When CO adsorbed on Si(100)-(2×1), with one OH and one H on each dimer, and every OH on the same side of the row (coverage 0.85 per nm², reacted: its C on 2 Si, inserted into a surface bond, and in the surface 1 Si-Si bond opened) is calculated with rev-vdW-DF2//r2SCAN+rVV10 (remark: not checked against measurements; other products may be lower), the reaction energy for chemisorption from the gas, with reaction at the surface (negative = exothermic) is -0.46 eV.